compound & system & theory & remark & Fermi level above the conduction band edge (undoped host with as many electrons in rigid bands) [eV] & density of states at the Fermi level (undoped host with as many electrons in rigid bands) [per eV per cm³] \\
\hline
ZnSe:Br (F-43m, [Br] = 1.4×10²¹ cm⁻³, 6.25% of the Se sublattice) & non-SOC calculation, ordered array of neutral impurities, host at its undoped r2SCAN lattice constants & DFT-r2SCAN & not checked against measurements & 1.350 & 6e+21 \\
hydrogen-doped cubic SrTiO$_{3}$ (space group Pm-3m), 4.17% O-site substitution, 2.1×10²¹ cm⁻³ & non-SOC calculation, ordered array of neutral impurities, host at its undoped r2SCAN lattice constants & TASK on r²SCAN geometries & not checked against measurements & 0.203 & 1.7e+22 \\